At the rev-vdW-DF2 level, Mn2SSe2 (R-3m) shows a net magnetic moment of 1.43 μB per atom.
At the OFR2 level, PuIn₃ (Pm3̄m, No. 221) shows a net magnetic moment of 0.00 μB per atom.
At the GGA-PBEsol level, TiCoIrAg (P4₂22, No. 93) shows a net magnetic moment of 0.20 μB per atom.
At the r2SCAN meta-GGA level, MnFeZrGe2 (I-4m2) (at 1.5 GPa) shows a net magnetic moment of 1.00 μB per atom.
According to DD-r²SCANH, CrFCl₂ (Immm, No. 71) has a net magnetic moment of 0.75 μB per atom.
According to HSE06 hybrid DFT, TaMnCu₆ (P4/mmm, No. 123) has a net magnetic moment of 0.53 μB per atom.
According to r²SCAN+SOC, neptunium dihydride (NpH₂) (Fm3̄m, No. 225) (+2.4% biaxial strain in the (001) plane) (remark: not the ground state) has a net magnetic moment of 1.16 μB per atom.
According to r2SCAN meta-GGA, manganese(II) oxide (MnO) (Cm, No. 8) has a net magnetic moment of 0.00 μB per atom.
At the HSE06 hybrid DFT level, chromium nitride (CrN) (I4/mmm, No. 139) shows a net magnetic moment of 0.00 μB per atom.
According to r2SCAN meta-GGA, Ru₃Co₃Ni (I4mm, No. 107) (-4.5% biaxial strain in the (001) plane, other dimensions held) (remark: doubtful) has a net magnetic moment of 0.94 μB per atom.
At the GGA-PBEsol level, Fe₂NiPtGe₈ (Immm, No. 71) shows a net magnetic moment of 0.16 μB per atom.
At the N12 level, Rb₃CrSe₄ (I4̄3m, No. 217) shows a net magnetic moment of 0.12 μB per atom.